* Gd0.625Y0.375NbO4 (space group C2/c), random alloy: r2SCAN meta-GGA mean Gd–O NN distance 2.39 angstrom, mean Y–O NN distance 2.37 angstrom
* Co0.733Rh0.267Ga (space group Pm-3m), random alloy: r2SCAN meta-GGA mean Co–Ga NN distance 2.50 angstrom, mean Rh–Ga NN distance 2.55 angstrom
* Pb0.867Ru0.133Te (space group Fm-3m), random alloy: r²SCAN+rVV10 mean Pb–Te NN distance 3.25 angstrom, mean Ru–Te NN distance 2.82 angstrom
* Sn0.929Hf0.071O2 (space group P42/mnm), random solid solution: r2SCAN meta-GGA mean Sn–O NN distance 2.06 angstrom, mean Hf–O NN distance 2.08 angstrom
* In0.111Ga0.889As (space group F-43m), random alloy: r²SCAN+rVV10 mean In–As NN distance 2.59 angstrom, mean Ga–As NN distance 2.45 angstrom
* Co21Ga0.5Ti1.5B6 (space group Fm-3m), random solid solution: r2SCAN meta-GGA mean Co–Ga NN distance 2.38 angstrom, mean Co–Ti NN distance 2.39 angstrom
* CaSn0.875Zr0.125O3 (space group Pnma), random solid solution: r2SCAN meta-GGA mean Sn–O NN distance 2.07 angstrom, mean Zr–O NN distance 2.09 angstrom
* Ca0.492Mg0.508O (space group Fm-3m), random solid solution: r2SCAN meta-GGA mean Ca–O NN distance 2.32 angstrom, mean Mg–O NN distance 2.21 angstrom
* AlSb0.964N0.036 (space group F-43m), random solid solution: r²SCAN+rVV10 mean Al–Sb NN distance 2.67 angstrom, mean Al–N NN distance 2.02 angstrom
* Cu2Cd0.75Co0.25SnS4 (space group I-42m), random alloy: r2SCAN meta-GGA mean Cd–S NN distance 2.53 angstrom, mean Co–S NN distance 2.31 angstrom
* Gd0.25Y0.75AlO3 (space group Pnma), random solid solution: r2SCAN meta-GGA mean Gd–O NN distance 2.43 angstrom, mean Y–O NN distance 2.41 angstrom
* Cu2Cd0.25Mn0.75SnS4 (space group I-42m), random alloy: r2SCAN meta-GGA mean Cd–S NN distance 2.53 angstrom, mean Mn–S NN distance 2.42 angstrom